- F-terminated α-Al2O3(0001) (10.2 F/nm²), reaction Al(NMe2)* + F* + Ga(NMe2)3(g) → Al(NMe2)2* + GaF(NMe2)2(g) at a top Al atom (originally bonded to 3 F and 3 O), in a rebuilt form of the surface, 1.37 nm² cell: ωB97M-V//r²SCAN+rVV10 (remark: not checked against measurements; the starting site has a lower form; the surface has many rebuilt forms, and lower ones may exist) reaction energy of the ligand uptake step -0.25 eV
- α-AlF3(01-12) with an added AlF3 monomer, reaction Al(Me2amd)2* + F* + H(Me2amd)(g) → Al(Me2amd)3* + HF(g) (Me2amd = N,N'-dimethylacetamidinate) at the added Al atom (originally bonded to 5 F), 1.92 nm² cell: rev-vdW-DF2//r²SCAN+rVV10 (remark: not checked against measurements; a state may be metastable) reaction energy of the ligand uptake step 1.04 eV
- F-covered monoclinic HfO2(-111), 18.3 F atoms/nm², reaction Hf* + F* + Si(CH3)3(OCH3)(g) → Hf(OCH3)* + SiF(CH3)3(g) at a top Hf atom (originally bonded to already come out onto the surface, 6.3 Å from its site, and has 6 F), in a rebuilt form of the surface, 1.31 nm² cell: rev-vdW-DF2//r²SCAN+rVV10 (remark: not checked against measurements; includes a rearrangement of the surface; the surface has many rebuilt forms, and lower ones may exist; the surface is metastable, as it has a lower form) reaction energy of the ligand uptake step -0.26 eV